{"formula": "monoclinic hafnium(IV) oxide", "case": "H_i defect, total spin moment of 0 μB in the +1 charge state and 1 μB in the 0 charge state, with a metastable structure in the 0 charge state", "xc": "DD-r2SCAN", "remark": "one charge is never the lowest (negative U); the host also self-traps holes; such values missed their lab check", "emission width at 0 K (hole capture at charge 0) [eV]": 0.55}